Calculated properties

Sr5Se4S (I4/mmm, No. 139), hole-type charge carriers by r2SCAN with spin–orbit coupling -> thermoelectric power at 300 K and a carrier density of 1e+18 cm⁻³ 494 μV/K, thermoelectric power at 300 K and a carrier density of 1e+19 cm⁻³ 300 μV/K, thermoelectric power at 300 K and a carrier density of 1e+20 cm⁻³ 128 μV/K, thermoelectric power at 300 K and a carrier density of 1e+21 cm⁻³ 38 μV/K
AgZn2AlTe4 (I-42m, No. 121) by r2SCAN -> lattice dilation term of the bandgap temperature coefficient at 300 K -0.11 meV/K, thermal-expansion term of the zero-point band-gap renormalisation -17 meV, band gap shift at 300 K due to zero-point and thermal lattice expansion -39 meV
MgHgSe2 (Pmn21, No. 31) by HSE06 with spin–orbit coupling -> intrinsic carrier concentration ni at T = 900 K 8.4e+15 cm^-3
beta-B6O, at 600 K by r2SCAN -> force from third-order IFCs as % of that from second-order IFCs at classical thermal displacements 16, 100 × τ_4ph⁻¹/τ_total⁻¹ for heat-carrying modes 3, off-diagonal contribution to lattice thermal conductivity in percent 2
Chinese purple (BaCuSi2O6) (I41/acd, No. 142), at 300 K by r2SCAN -> κph ∥ a 2.5 W/m-K, κph ∥ b 2.5 W/m-K, κph ∥ c 0.52 W/m-K
AgCuAl2O4 (P-6m2), holes by HSE06 with spin–orbit coupling -> thermoelectric power at 300 K and a carrier density of 1e+18 cm⁻³ 764 μV/K, thermoelectric power at 300 K and a carrier density of 1e+19 cm⁻³ 566 μV/K, thermoelectric power at 300 K and a carrier density of 1e+20 cm⁻³ 369 μV/K, thermoelectric power at 300 K and a carrier density of 1e+21 cm⁻³ 178 μV/K
AuScO2 (R-3m, No. 166), at 300 K by r2SCAN -> median heat-carrier MFP 42 nm, median vg of heat-carrying phonons 2.9 km s⁻¹, κ-weighted median phonon relaxation time 14 ps
C8H10CdK2N2 (C2/c, No. 15), conduction electrons by r2SCAN with spin–orbit coupling -> thermoelectric power at 300 K and a carrier density of 1e+18 cm⁻³ -673 μV/K, thermoelectric power at 300 K and a carrier density of 1e+19 cm⁻³ -475 μV/K, thermoelectric power at 300 K and a carrier density of 1e+20 cm⁻³ -277 μV/K, thermoelectric power at 300 K and a carrier density of 1e+21 cm⁻³ -80 μV/K